tetragonal SnMg₂SiN₄ (I4̄2m, no. 121), -4.5% uniaxial deformation along [100] by PBEsol+D3(BJ) → theoretical smallest direct gap 1.895 eV
cubic PdRb₂H₆ (Fm3̄m, no. 225), +1.6% uniaxial deformation along [110] by PBEsol → cell volume per atom 16.9 Å3/atom
cubic InCuNiTi (F4̄3m, no. 216) by HSE06 → mean density of states in a window of roughly ±0.2 eV centred on EF 0.335 states/eV per atom, average Fermi velocity 4.503 10⁵ m/s
orthorhombic LiNaK₂SSe (Pmm2, no. 25) by v2-sregTM → me* 0.30 m0
tetragonal GaInMg₅ (P4/mmm, no. 123) by r2SCAN → ab-plane electron-phonon resistivity at 300 K 8.851 micro-ohm cm, c-axis resistivity due to electron-phonon scattering at 300 K 8.101 micro-ohm cm, electron-phonon interaction constant lambda 0.324, electron mean free path (EMFP) at 300 K 16.60 nm
tetragonal PdZrTiHf (P4mm, no. 99) by PBEsol+DMFT → largest long-lived d-shell local moment in the paramagnetic state 0.196 μB, max. d-shell μ_inst 1.668 μB, mass enhancement factor 1.100
triclinic Mg₆SO₃Se₂ (P1, no. 1), (100) in-plane biaxial strain of +1% by r2SCAN → lowest Γ-point phonon frequency excluding acoustic modes (imaginary reported as negative) 75.80 cm-1, direction-averaged optical dielectric constant 3.969, zero-frequency electronic refractive index (directional average) 1.992
Li2MgCdAs2 (P-4m2) by HSE06 → theoretical electronic band gap 1.62 eV